When the band of the antisymmetric Si-H stretch of SiH3 bonded to Si (one mode per cell) at the reacting site after the step Si2H6(g) → SiH3* + SiH3* (at neighbouring atoms of two dimers in one row (bare Si and bare Ge)) on otherwise H-terminated Si(001)-2×1 (2.4 nm² cell) is calculated with r²SCAN+rVV10 (remark: the product may have lower forms), the ω_harm is 2210 cm⁻¹, the anharmonic wavenumber ν̃_anh (Morse approximation) is 2133 cm⁻¹ and the harmonic frequency with H replaced by D is 1597 cm⁻¹. We ran ωB97X-D3(BJ) on gaseous CdCl2 (name: cadmium dichloride) and found that its ω_harm (mode 1 of 4, numbered by increasing wavenumber) is 90 cm⁻¹, its ω_harm (mode 2 of 4, numbered by increasing wavenumber) is 90 cm⁻¹, its ω_harm (mode 3 of 4, numbered by increasing wavenumber) is 340 cm⁻¹ and its ω_harm (mode 4 of 4, numbered by increasing wavenumber) is 434 cm⁻¹.